DFT-HSE06 run on rhombohedral LaAlO3 (R-3c), F migration by the interstitial mechanism, path: the lowest for long-range travel within one plane, charge +1 (remark: rough, as the host's stress is far from linear; depends on the cell's size; a rival form or path lies close; not checked against measurements) finished: activation volume for migration (positive when the barrier increases with pressure) = 2.2 Å3, biaxial strain sensitivity of the activation energy for migration, (001) plane, tension positive = 24 meV/%, minimum strain derivative of the migration barrier over orientations, uniaxial stress along [100] (tensile strain positive) = -100 meV/%, maximum strain derivative of the migration barrier over orientations, uniaxial stress along [100] (tensile strain positive) = 65 meV/%
DFT-HSE06 run on α-quartz GeO2, Sb interstitial migration, path: the lowest for long-range travel along one line, charge +3 (remark: a rival form or path lies close; not checked against measurements) finished: activation volume for migration (positive when the barrier increases with pressure) = 4.2 Å3, biaxial strain sensitivity of the activation energy for migration, (001) plane, tension positive = -29 meV/%, minimum strain derivative of the migration barrier over orientations, uniaxial stress along [100] (tensile strain positive) = -19 meV/%, maximum strain derivative of the migration barrier over orientations, uniaxial stress along [100] (tensile strain positive) = 2 meV/%
DFT-PBEsol run on zincblende GaAs, Pd interstitial migration, path: the lowest for long-range travel, charge 0 (remark: a rival form or path lies close; an unconfirmed saddle; the same calculation in r2SCAN missed its lab check) finished: activation volume for migration (positive when the barrier increases with pressure) = -4.6 Å3, biaxial strain sensitivity of the activation energy for migration, (001) plane, tension positive, signed minimum over orientations = 21 meV/%, strain derivative of the migration barrier for biaxial strain in the (001) plane (tensile positive), maximum over orientations = 24 meV/%, minimum strain derivative of the migration barrier over orientations, uniaxial stress along [110] (tensile strain positive) = 4 meV/%, maximum strain derivative of the migration barrier over orientations, uniaxial stress along [110] (tensile strain positive) = 19 meV/%